First-principles data

According to r2SCAN+U, jacobsite (MnFe2O4) has a ρ of 4.93 g cm⁻³ and an energy relative to competing phases of -39 meV per atom. When it is measured, the density is 5 g/cm³ (spinel, X-ray density).
At the r2SCAN+U level, Y3Bi5O12 [P212121] shows a ρ of 7.67 g cm⁻³.
At the r2SCAN+rVV10 level, Fe4 I32 Pt1 Zn11 [P1] shows a ρ of 4.81 g cm⁻³, an energy relative to competing phases of 49 meV per atom and an E_coh of 2.40 eV atom⁻¹.
According to r2SCAN, C3 Sc2 V2 [C2/m] has a ρ of 4.38 g cm⁻³, an energy relative to competing phases of 29 meV per atom, an E_coh of 6.38 eV atom⁻¹ and a density of states at the Fermi energy of 0.43 per eV per atom.